a free-standing (100) film of 6 cation layers cut from monoclinic (P21/c) ZrO2, bare | r2SCAN+rVV10 (remark: not checked against measurements; the k-mesh can miss a band edge) | ionisation energy (mean of both faces): 7.53 eV | electron affinity (mean of both faces): 3.59 eV | calculated band gap (counting any surface states): 3.9 eV
m-Hf<sub>0.5</sub>Zr<sub>0.5</sub>O<sub>2</sub> (-101) slab in vacuum (P21/c, 8 cation layers), Hf and Zr on alternating planes, each surface covered with 3 HCl per 35 Å² cell | r2SCAN+rVV10 (remark: the same calculation in HSE06 missed its lab check; sensitive to the arrangement of H; the k-mesh can miss a band edge) | ionisation energy (from the bulk band edge, mean of both faces): 8.45 eV
unsupported (110) slab of rutile TiO<sub>2</sub> (space group P42/mnm) containing 4 cation layers, in-plane lattice: relaxed, reference area: as cut, surfaces: bare | r2SCAN+rVV10 (remark: not checked against measurements; the k-mesh can miss a band edge) | ionisation energy (mean of both faces): 7.75 eV | electron affinity (mean of both faces): 5.25 eV | calculated band gap (counting any surface states): 2.5 eV
free-standing (110) slab of tetragonal (P42/nmc) HfO<sub>2</sub> with 6 cation layers, indices referred to a 3.6 × 3.6 × 5.2 Å cell, 1 × (2 N substituting for 3 O) per 26 Å² surface cell on each side | one-shot HSE06 on r2SCAN+rVV10 orbitals and geometries (remark: not checked against measurements; it may have no barrier to the lower form; only metastable; the k-mesh can miss a band edge) | ionisation energy (mean of both faces): 7.55 eV | electron affinity (mean of both faces): 3.27 eV | calculated band gap (counting any surface states): 4.3 eV
free-standing (101) slab of tetragonal (P42/nmc) Hf<sub>0.5</sub>Zr<sub>0.5</sub>O<sub>2</sub> with 6 cation layers, indexed on a 3.6 × 3.6 × 5.2 Å cell, Hf and Zr in alternate planes, bare, doped with 1 Ti for Hf per 45 Å² cell, dopants in the second cation layer | r2SCAN+rVV10 (remark: not checked against measurements; the k-mesh can miss a band edge) | ionisation energy (face near the dopants): 7.16 eV | ionisation energy (far face): 7.11 eV | electron affinity (face near the dopants): 3.78 eV | electron affinity (far face): 3.72 eV | calculated band gap (counting any surface states): 3.4 eV
substrate-free film of 3 cation layers cut parallel to (10-10) from a wurtzite-type AlN crystal (P63mc), clean surface | r2SCAN+rVV10 (remark: not checked against measurements; it may have no barrier to the lower form; only metastable; the k-mesh can miss a band edge) | ionisation energy (mean of both faces): 5.88 eV | electron affinity (mean of both faces): 2.81 eV | calculated band gap (counting any surface states): 3.1 eV
free-standing (101) slab of tetragonal (P42/nmc) HfO<sub>2</sub> with 6 cation layers, hkl for a 3.6 × 3.6 × 5.2 Å cell, bare, 2 × (Hf → Lu) and 1 V_O per 45 Å² cell, dopants mid-slab | one-shot HSE06 on r2SCAN+rVV10 orbitals and geometries (remark: not checked against measurements; includes the doped film's leaving its phase; the k-mesh can miss a band edge; 4f levels left out) | ionisation energy (face with the higher vacuum level): 7.49 eV | ionisation energy (face with the lower vacuum level): 7.26 eV | electron affinity (face with the higher vacuum level): 1.98 eV | electron affinity (face with the lower vacuum level): 1.74 eV | calculated band gap (counting any surface states): 5.5 eV
m-HfO<sub>2</sub> (-111) slab in vacuum (P21/c, 6 cation layers), 1 Hf of the outermost cation layer replaced by Ba, with 1 O vacancy, per 44 Å² cell, no adsorbates | one-shot HSE06 on r2SCAN+rVV10 orbitals and geometries (remark: not checked against measurements; the k-mesh can miss a band edge) | ionisation energy (face near the dopants): 5.69 eV | ionisation energy (far face): 7.60 eV | electron affinity (face near the dopants): 0.66 eV | electron affinity (far face): 2.57 eV | calculated band gap (counting any surface states): 5.0 eV